Computed values

| crystal | case | functional | remark | ΔEB(Hf 4f7/2) relative to the substrate line [eV] |
|---|---|---|---|---|
| hydroxylated (-111) surface of monoclinic HfO2 with 2.3 terminal and 2.3 bridging OH groups per nm² | surface Hf atom (bonded to 7 O and H; 2.0 Å below the adsorbate-free surface's top heavy atom) beside intact adsorbed trisilylamine, adsorbed at an areal density of 0.76/nm² | HSE06 ΔSCF on r²SCAN+rVV10 geometries | its lab check passed, but had no case like this; less sure for a transition metal in a compound | 0.20 |